crystal, space group, system, theory, remark, result, lab value
NbWSe3Te, #156, uniaxially strained by -1% along [1-100], rev-vdW-DF2, -, "density of states within about 0.2 eV of the Fermi level 0.546 states/eV per atom; energy relative to the unstrained cell 1.050 meV/atom; uniaxial stress, positive in tension -1.417 GPa", -
rock-salt LaS, #225, -, r²SCAN+rVV10, -, density of states within about 0.2 eV of the Fermi level 0.523 states/eV per atom; mean Fermi velocity 7.567 10⁵ m/s, -
MgGePSb, #160, -, vdW-DF-cx, -, density of states within about 0.2 eV of the Fermi level 0.575 states/eV per atom, -
FeNiB, #46, at a pressure of 4 GPa, LDA, -, density of states within about 0.2 eV of the Fermi level 0.842 states/eV per atom; spin polarisation near the Fermi level -33.63 %; largest spin moment on one atom 1.524 μB, -
Au2In3Sb, #160, -, LDA, -, density of states within about 0.2 eV of the Fermi level 0.366 states/eV per atom, -
ordered Hg0.5Zn0.5S0.5Te0.5, #160, -, LDA, -, density of states within about 0.2 eV of the Fermi level 0.055 states/eV per atom, -
CuGe2TiO5, #156, -, LDA, doubtful, density of states within about 0.2 eV of the Fermi level 0.221 states/eV per atom, -
As, #221, -, WC, -, density of states within about 0.2 eV of the Fermi level 0.441 states/eV per atom; mean Fermi velocity 15.84 10⁵ m/s, -
TiB, #62, +2.25% shear deformation between [001] and [010], WC, -, density of states within about 0.2 eV of the Fermi level 0.496 states/eV per atom, -
ordered Hf0.5Ti0.5C, #166, "(0001) biaxial strain, ε = -1.5%", r2SCAN, -, "density of states within about 0.2 eV of the Fermi level 0.126 states/eV per atom; mean in-plane stress, positive in tension -8.942 GPa", -
ordered Sr0.5Ca0.5PbO3, #123, -, PBEsol, doubtful, density of states within about 0.2 eV of the Fermi level 0.081 states/eV per atom, -
PdAuAgIn, F-43m, -, LDA (VWN), -, density of states within about 0.2 eV of the Fermi level 0.315 states/eV per atom; mean Fermi velocity 11.70 10⁵ m/s, -
In, Im-3m, -, PBE, -, density of states within about 0.2 eV of the Fermi level 0.477 states/eV per atom; mean Fermi velocity 14.44 10⁵ m/s; elastic constant C11 33.93 GPa; elastic constant C12 34.74 GPa; elastic constant C44 9.91 GPa; shear modulus (Hill average) 2.90 GPa, "In (face-centred tetragonal, I4/mmm): shear modulus 3.73 GPa"
NbSSe, #160, -, LDA, -, density of states within about 0.2 eV of the Fermi level 0.892 states/eV per atom; mean Fermi velocity 2.312 10⁵ m/s, -
RuCo, #166, -, PBE, -, density of states within about 0.2 eV of the Fermi level 1.352 states/eV per atom; mean Fermi velocity 4.123 10⁵ m/s; spin polarisation near the Fermi level -12.67 %; largest spin moment on one atom 0.997 μB, -
GeCSi6, #8, "(100) biaxial strain, ε = -3.6%", AM05, -, density of states within about 0.2 eV of the Fermi level 0.132 states/eV per atom, -
CuZr, Pm-3m, +0.5% uniaxial strain along [110], PBEsol, -, "density of states within about 0.2 eV of the Fermi level 1.344 states/eV per atom; mean Fermi velocity 3.060 10⁵ m/s; energy relative to the unstrained cell 0.027 meV/atom; uniaxial stress, positive in tension 0.271 GPa", -
NaCl-type YP, -, -, PBE, -, density of states within about 0.2 eV of the Fermi level 0.106 states/eV per atom; shear modulus (Hill average) 59.18 GPa; Young's modulus (Hill average) 144.3 GPa; elastic constant C11 200.1 GPa; elastic constant C12 28.54 GPa; elastic constant C44 45.98 GPa, -
Sn2BiNbO6, P4/mmm, -, WC, -, density of states within about 0.2 eV of the Fermi level 0.253 states/eV per atom, -
Sr2FeTaO6, #123, "uniaxial ε_[100] = +1.6%, ε⊥ = 0", r2SCAN, -, "density of states within about 0.2 eV of the Fermi level 0.137 states/eV per atom; spin polarisation near the Fermi level -67.16 %; largest spin moment on one atom 4.015 μB; energy relative to the unstrained cell 3.289 meV/atom; uniaxial stress, positive in tension 5.354 GPa", -
Sn3As2, Pn-3m, -, r2SCAN, "doubtful: the k-mesh, or the interpolation on it, may be too coarse", density of states within about 0.2 eV of the Fermi level 0.255 states/eV per atom, -
RhNiAl2, #123, at a pressure of 6 GPa, RPBE, -, density of states within about 0.2 eV of the Fermi level 0.421 states/eV per atom; mean Fermi velocity 4.746 10⁵ m/s, -
Ga3Al2P3Bi2, #160, -, PBEsol, -, density of states within about 0.2 eV of the Fermi level 0.139 states/eV per atom, -
SrTi2ZrO6, #155, -, LDA, -, density of states within about 0.2 eV of the Fermi level 0.601 states/eV per atom; spin polarisation near the Fermi level 17.49 %; largest spin moment on one atom 0.446 μB, -
GeZnSSe, #25, -, PBE, -, density of states within about 0.2 eV of the Fermi level 0.083 states/eV per atom, -
InSn, P63/mmc, +1% biaxial strain in the (11-20) plane, PBEsol, -, "density of states within about 0.2 eV of the Fermi level 0.544 states/eV per atom; energy relative to the unstrained cell 0.647 meV/atom; mean in-plane stress, positive in tension 0.371 GPa", -
MnFe4, #69, -, r²SCAN+rVV10, -, density of states within about 0.2 eV of the Fermi level 0.636 states/eV per atom; spin polarisation near the Fermi level 13.98 %; largest spin moment on one atom 2.525 μB, -
Zr3SnS8, -, sheet, WC, -, density of states within about 0.2 eV of the Fermi level 0.072 states/eV per atom, -
Pd3Ir2NiSi3, #6, -, PBEsol, -, density of states within about 0.2 eV of the Fermi level 0.508 states/eV per atom, -
MnCoB2, #11, -, PBE, -, density of states within about 0.2 eV of the Fermi level 0.639 states/eV per atom; spin polarisation near the Fermi level -51.43 %; largest spin moment on one atom 1.624 μB, -
TiNb3Ru4, #123, "(001) biaxial strain, ε = -1.2%", PBE, -, "density of states within about 0.2 eV of the Fermi level 1.177 states/eV per atom; energy relative to the unstrained cell 4.250 meV/atom; mean in-plane stress, positive in tension -2.650 GPa", -
Ga2PSb, P4/mmm, on the lattice of In2PSb, r2SCAN, -, density of states within about 0.2 eV of the Fermi level 0.650 states/eV per atom; mean Fermi velocity 7.259 10⁵ m/s, -